1. Hf2V2O9 [Cmce]: r2SCAN rigidity modulus 54 GPa, Young modulus 144 GPa
2. cubic Ca$_3$Zn$_3$Te$_2$O$_{12}$ [#230]: r²SCAN+rVV10 compression modulus 125 GPa
3. BaLaPd4GeSi3 [P4/mmm], (113) surface: r2SCAN surface energy 0.94 J/m2
4. monoclinic In$_5$Ge$_4$Se$_{14}$(001) [#12]: r²SCAN+rVV10 surface energy 0.15 J/m2
5. monoclinic Ag$_2$CdSnSe$_2$S$_2$ [#7]: HSE06 theoretical E$_g$ (direct) 1.30 eV
6. orthorhombic Ho$_3$Cu$_3$AlSi$_2$(011) [#36]: r2SCAN surface energy 1.33 J/m2
7. hexagonal RaTiO$_3$(10-10) [#194]: r²SCAN+rVV10 surface energy 1.55 J/m2
8. tetragonal Tl$_2$SnTe$_5$ [#140]: r²SCAN+rVV10 net magnetization 0.00 Bohr magnetons per atom
9. rhombohedral Ba$_4$Cu$_5$Ag [#160]: r2SCAN formation enthalpy -0.04 eV atom⁻¹
10. hexagonal Mg$_4$TeSe$_3$ [#187]: r2SCAN ρ 4.36 g/cm3, signed distance to the hull of all other phases (positive above) 64 meV per atom, atomization energy per atom 3.39 eV atom⁻¹
11. rhombohedral Mg$_3$Sc$_2$Al$_8$Te$_8$S$_{10}$ [#166]: r2SCAN net magnetization 0.00 Bohr magnetons per atom
12. hexagonal Ni$_3$Ge$_2$ [#193]: r2SCAN net magnetization 0.00 Bohr magnetons per atom